First-principles data

Ti2Rh2AsP (P-4m2)
functional: SevenNet-0 (machine-learned potential)
shear modulus (Hill average): 17.83 GPa
Young's modulus (Hill average): 51.44 GPa
elastic constant C11: 175.8 GPa
elastic constant C12: 132.2 GPa
elastic constant C13: 137.2 GPa
elastic constant C33: 177.0 GPa

MgGa2HfO6 (R3)
functional: MACE-MPA-0 (machine-learned potential)
shear modulus (Hill average): 70.35 GPa
Young's modulus (Hill average): 183.9 GPa
elastic constant C11: 285.9 GPa
elastic constant C12: 133.7 GPa
elastic constant C13: 89.35 GPa
elastic constant C33: 244.4 GPa

orthorhombic AuNb (Pmma, orthorhombic)
functional: PET-OMat-S (machine-learned potential)
shear modulus (Hill average): 66.16 GPa
Young's modulus (Hill average): 175.9 GPa
Poisson's ratio (Hill average): 0.329
longitudinal speed of sound in a polycrystal: 4.377 km/s
transverse speed of sound in a polycrystal: 2.208 km/s
elastic Debye temperature: 282.6 K

tetragonal Ba₂P (I4₁/amd, tetragonal)
functional: MACE-MPA-0 (machine-learned potential)
shear modulus (Hill average): 8.85 GPa
Young's modulus (Hill average): 23.01 GPa
elastic constant C11: 48.77 GPa
elastic constant C12: 8.13 GPa
elastic constant C13: 9.51 GPa
elastic constant C33: 26.51 GPa

triclinic SeTe₅ (P1, triclinic)
functional: DFT-PBEsol
shear modulus (Hill average): 21.95 GPa
Young's modulus (Hill average): 54.39 GPa
highest zone-centre vibration of the computed cell: 152.5 cm⁻¹
energy of mixing from Te and Se in the P3121 structure: -1.944 meV/atom
Poisson's ratio (Hill average): 0.239
longitudinal speed of sound in a polycrystal: 3.142 km/s

Ir3Cu (P4/mmm)
functional: SevenNet-0 (machine-learned potential)
shear modulus (Hill average): 54.66 GPa
Young's modulus (Hill average): 154.1 GPa
elastic constant C11: 447.0 GPa
elastic constant C12: 249.0 GPa
elastic constant C13: 242.1 GPa
elastic constant C33: 287.2 GPa

hexagonal CsCuTe (P6₃/mmc, hexagonal)
functional: PET-OMat-S+D3(BJ) (machine-learned potential)
shear modulus (Hill average): 19.06 GPa
Young's modulus (Hill average): 47.12 GPa
elastic constant C11: 68.89 GPa
elastic constant C12: 23.35 GPa
elastic constant C13: 11.59 GPa
elastic constant C33: 45.96 GPa

monoclinic Sc₂Se₇Si₂ (C2/m, monoclinic)
functional: DFT-PBEsol
shear modulus (Hill average): 22.43 GPa
Young's modulus (Hill average): 58.38 GPa
Poisson's ratio (Hill average): 0.301
longitudinal speed of sound in a polycrystal: 4.353 km/s
transverse speed of sound in a polycrystal: 2.321 km/s

monoclinic As₂BrClPb₄ (P2/m, monoclinic)
functional: SevenNet-l3i5 (machine-learned potential)
shear modulus (Hill average): 9.68 GPa
Young's modulus (Hill average): 26.65 GPa
Poisson's ratio (Hill average): 0.376
longitudinal speed of sound in a polycrystal: 2.556 km/s
transverse speed of sound in a polycrystal: 1.139 km/s
elastic Debye temperature: 122.5 K

Sr2Ni2Ru2SiGe3 (C2)
functional: PET-OMat-S (machine-learned potential)
shear modulus (Hill average): 48.63 GPa
Young's modulus (Hill average): 120.3 GPa
highest zone-centre vibration of the computed cell: 396.8 cm⁻¹
energy of mixing from SrNiRuGe2 and SrNiRuSi2 in the I-4m2 structure: -0.409 meV/atom
Poisson's ratio (Hill average): 0.237
longitudinal speed of sound in a polycrystal: 4.612 km/s

BiAlF6 (R-3)
functional: PET-MAD-S 1.6 (machine-learned potential)
remark: doubtful: it relaxed to a cell whose proportions differ from the given one's by over 8%
shear modulus (Hill average): 21.38 GPa
Young's modulus (Hill average): 48.11 GPa
elastic constant C11: 45.22 GPa
elastic constant C12: -8.16 GPa
elastic constant C13: 18.86 GPa
elastic constant C33: 68.59 GPa

monoclinic Ba₂O₅Sb₂ (P2₁/c, monoclinic)
functional: DFT-HSE06
shear modulus (Hill average): 23.79 GPa
Young's modulus (Hill average): 59.00 GPa
highest zone-centre vibration of the computed cell: 675.2 cm⁻¹
Poisson's ratio (Hill average): 0.240
longitudinal speed of sound in a polycrystal: 3.390 km/s
transverse speed of sound in a polycrystal: 1.982 km/s

Cs2Na2STe (P4mm)
functional: PET-OMat-S (machine-learned potential)
shear modulus (Hill average): 9.03 GPa
Young's modulus (Hill average): 22.88 GPa
elastic constant C11: 31.71 GPa
elastic constant C12: 5.44 GPa
elastic constant C13: 12.13 GPa
elastic constant C33: 24.44 GPa

MgZr2O5 (Cmcm)
functional: rigid-ion Morse (force field)
shear modulus (Hill average): 68.69 GPa
Young's modulus (Hill average): 180.5 GPa
highest zone-centre vibration of the computed cell: 898.6 cm⁻¹
Poisson's ratio (Hill average): 0.314
longitudinal speed of sound in a polycrystal: 7.666 km/s
transverse speed of sound in a polycrystal: 3.993 km/s

tetragonal ordered In₀.₈Al₀.₂As (I-4m2, tetragonal)
functional: PET-OMAD-S (machine-learned potential)
shear modulus (Hill average): 25.93 GPa
Young's modulus (Hill average): 67.21 GPa
elastic constant C11: 96.05 GPa
elastic constant C12: 24.95 GPa
elastic constant C13: 44.08 GPa
elastic constant C33: 76.24 GPa

Na2ThSb2 (P-3m1)
functional: DFT-PBEsol
shear modulus (Hill average): 20.15 GPa
Young's modulus (Hill average): 51.19 GPa
elastic constant C11: 70.28 GPa
elastic constant C12: 24.52 GPa
elastic constant C13: 25.06 GPa

trigonal Bi₂CoO₆ (P-31m, trigonal)
functional: PET-OMat-S (machine-learned potential)
shear modulus (Hill average): 39.81 GPa
Young's modulus (Hill average): 105.4 GPa
elastic constant C11: 207.5 GPa
elastic constant C12: 105.4 GPa
elastic constant C13: 66.44 GPa
elastic constant C33: 97.99 GPa

orthorhombic C₂HfNb₂ (Immm, orthorhombic)
functional: PET-MAD-S 1.6 (machine-learned potential)
shear modulus (Hill average): 122.0 GPa
Young's modulus (Hill average): 300.7 GPa
Poisson's ratio (Hill average): 0.233
longitudinal speed of sound in a polycrystal: 6.107 km/s
transverse speed of sound in a polycrystal: 3.605 km/s
elastic Debye temperature: 496.5 K

orthorhombic Al₂In₄N₃P₃ (C222, orthorhombic)
functional: MACE-MPA-0 (machine-learned potential)
shear modulus (Hill average): 33.29 GPa
Young's modulus (Hill average): 89.66 GPa
Poisson's ratio (Hill average): 0.347
Vickers hardness (empirical estimate): 5.026 GPa
longitudinal speed of sound in a polycrystal: 5.377 km/s
transverse speed of sound in a polycrystal: 2.604 km/s

tetragonal Ag₂GeHgSe₄ (I-42m, tetragonal)
functional: PET-OMAD-S (machine-learned potential)
shear modulus (Hill average): 13.08 GPa
Young's modulus (Hill average): 36.25 GPa
elastic constant C11: 61.84 GPa
elastic constant C12: 48.42 GPa
elastic constant C13: 47.38 GPa
elastic constant C33: 64.93 GPa

rhombohedral Cl₆InKNa₂ (R-3, rhombohedral)
functional: PET-OMAD-S+D3(BJ) (machine-learned potential)
shear modulus (Hill average): 10.79 GPa
Young's modulus (Hill average): 28.00 GPa
elastic constant C11: 34.76 GPa
elastic constant C12: 17.73 GPa
elastic constant C13: 15.28 GPa
elastic constant C33: 42.28 GPa

trigonal Ba₂Cl₂Te (P-3m1, trigonal)
functional: DFT-PBEsol
shear modulus (Hill average): 14.40 GPa
Young's modulus (Hill average): 37.69 GPa
elastic constant C11: 49.91 GPa
elastic constant C12: 24.83 GPa
elastic constant C13: 25.16 GPa

monoclinic ordered In₀.₂₅Ga₀.₇₅Sb (Cm, monoclinic)
functional: DFT-PBEsol
shear modulus (Hill average): 27.43 GPa
Young's modulus (Hill average): 69.29 GPa
Poisson's ratio (Hill average): 0.263
Vickers hardness (empirical estimate): 4.142 GPa
longitudinal speed of sound in a polycrystal: 3.900 km/s
transverse speed of sound in a polycrystal: 2.211 km/s

tetragonal Al₅Ti₂Zr (I4/mmm, tetragonal)
functional: PET-OMAD-S (machine-learned potential)
shear modulus (Hill average): 73.77 GPa
Young's modulus (Hill average): 178.8 GPa
elastic constant C11: 174.8 GPa
elastic constant C12: 61.40 GPa
elastic constant C13: 70.74 GPa
elastic constant C33: 177.2 GPa